First-principles data

Compound & System & Theory & Remark & Result \\
\hline
[CH3][N]1[SiH]2[N]([CH3])[C]12[CH3] adsorbed on Ni(111) & - & rev-vdW-DF2 & some starts fell apart, so it may be short-lived & adsorbate C–C bond length 1.49 Å \\
Al(Me-amd)I adsorbed on Al-terminated NiAl(100) & Me-amd: N,N'-dimethylacetamidinate & rev-vdW-DF2 & some starts fell apart, so it may be short-lived & adsorbate C–C bond length 1.52 Å; Al-I bond length of the adsorbed species 2.54 Å \\
CH$_{3}$CH$_{2}$CH$_{2}$CH$_{3}$ adsorbed on RuAl(110) exposing both Al and Ru atoms & - & rev-vdW-DF2 & - & adsorbate C–C bond length 1.52 Å \\
CH$_{3}$N(CH$_{2}$)CH$_{2}$CH$_{2}$N(CH$_{3}$)CH$_{3}$ adsorbate on the CoAl(110) slab with mixed Al–Co termination and a pre-existing I adlayer of 2.2 atoms/nm² & 0.91 nm² of surface per periodic cell & rev-vdW-DF2 & - & adsorbate C–C bond length 1.53 Å \\